tetragonal TiV₂Au [P4₂/mmc, #131]; r²SCAN; ħω_p: 2.37 eV; square root of the mean-square Fermi velocity: 1.89 ×10⁵ m/s; product of resistivity and mean free path: 18.2 ×10⁻¹⁶ Ω m²; smallest principal plasma frequency: 2.21 eV; max. plasma freq.: 2.67 eV; product of bulk resistivity and mean free path (ρ0λ) along the optimal axis: 14.8 ×10⁻¹⁶ Ω m²
Ba2ZnSi [Amm2]; r²SCAN; ħω_p: 0.88 eV; square root of the mean-square Fermi velocity: 2.12 ×10⁵ m/s; product of resistivity and mean free path: 151 ×10⁻¹⁶ Ω m²; smallest principal plasma frequency: 0.58 eV; max. plasma freq.: 1.10 eV; product of bulk resistivity and mean free path (ρ0λ) along the optimal axis: 101 ×10⁻¹⁶ Ω m²
orthorhombic Zr₂NiC [Cmcm, #63]; r²SCAN; ħω_p: 3.99 eV; square root of the mean-square Fermi velocity: 4.53 ×10⁵ m/s; product of resistivity and mean free path: 15.0 ×10⁻¹⁶ Ω m²; smallest principal plasma frequency: 2.33 eV; max. plasma freq.: 4.76 eV; product of bulk resistivity and mean free path (ρ0λ) along the optimal axis: 10.9 ×10⁻¹⁶ Ω m²
trigonal Ti₈C₃P₂N₃ [P-3m1, #164]; r²SCAN; ħω_p: 2.56 eV; square root of the mean-square Fermi velocity: 3.08 ×10⁵ m/s; product of resistivity and mean free path: 25.1 ×10⁻¹⁶ Ω m²; smallest principal plasma frequency: 2.08 eV; max. plasma freq.: 2.77 eV; product of bulk resistivity and mean free path (ρ0λ) along the optimal axis: 21.3 ×10⁻¹⁶ Ω m²